Calculated properties

| Crystal | Space group | Theory | Real part of the dielectric function at 633 nm | Imaginary relative permittivity (2nk) at 633 nm |
|---|---|---|---|---|
| Sr2Pt7AlP3 | I-4m2 | r²SCAN | -0.76 | 20 |
| Zr$_6$NbBi$_2$ | No. 189 | r²SCAN | -1.5 | 24 |